Computed values

Calculations on pyrochlore In2Ge2O7 (+0.5% biaxial strain in the (110) plane) with MACE-MPA-0 (machine-learned potential) yield an energy relative to the unstrained cell of 0.490 meV/atom and a mean in-plane stress, positive in tension of 1.429 GPa.
Calculations on cubic SrTiO3 (Pm-3m) (-1% uniaxial strain along [001]) with LAK yield an energy relative to the unstrained cell of 1.369 meV/atom and a uniaxial stress, positive in tension of -3.048 GPa.
With PBE+D3(BJ), we obtain for ordered AlP0.8As0.2 (I-4) (-2.4% uniaxial strain along [001]) an energy relative to the unstrained cell of 2.959 meV/atom and a uniaxial stress, positive in tension of -1.838 GPa.
Calculations on ordered W0.25Mo0.75N (C2/m) (-2.4% biaxial strain in the (100) plane) with r²SCAN yield an energy relative to the unstrained cell of 25.85 meV/atom and a mean in-plane stress, positive in tension of -16.78 GPa.
Calculations on rhombohedral perovskite BiAlO3 (+2% biaxial strain in the (0001) plane, other dimensions held) with MACE-MPA-0 (machine-learned potential) yield an energy relative to the unstrained cell of 10.28 meV/atom and a mean in-plane stress, positive in tension of 6.735 GPa.
Calculations on L10 NiFe (P4/mmm) (+0.75% uniaxial strain along [001]) with PET-OMat-S (machine-learned potential) yield an energy relative to the unstrained cell of 0.341 meV/atom and a uniaxial stress, positive in tension of 1.296 GPa.
Calculations on PtPdNi2Si4 (Pm) (+1% biaxial strain in the (100) plane) with CHGNet 0.3.0 (machine-learned potential) yield an energy relative to the unstrained cell of 0.772 meV/atom and a mean in-plane stress, positive in tension of 0.959 GPa.
With r²SCAN, we obtain for rock-salt BaTe (-1.2% uniaxial strain along [001]) an energy relative to the unstrained cell of 1.509 meV/atom and a uniaxial stress, positive in tension of -0.916 GPa.